First-principles data

Within optB88-vdW, a neutral Sr vacancy in Sr2LaRh4Sb3 [P-4m2] (30-atom cell, from the pure elements) (remark: doubtful: it includes the strain energy of another functional's geometry) is found to have an E_f of 3.0 eV.

Within mBEEF, a neutral missing Pd atom (v_{Pd}) (6-fold site) in MgZrPd [P31m] (27-atom supercell, elemental reference states) (remark: doubtful: it includes the strain energy of another functional's geometry) is found to have an E_f of 1.7 eV.

Within r2SCAN meta-GGA, a neutral H interstitial defect (H_{i}) in Hf3ZrS7Te [Pm] (24-atom supercell, elemental reference states) (remark: doubtful: it includes the strain energy of another functional's geometry) is found to have an E_f of 1.0 eV.

A neutral missing Cd atom (v_{Cd}) (site 5 of 6) in Cd2SeTe [Pmm2] (24-atom supercell, elemental reference states) was studied in r2SCAN meta-GGA (remark: doubtful), where its E_f equals 3.0 eV.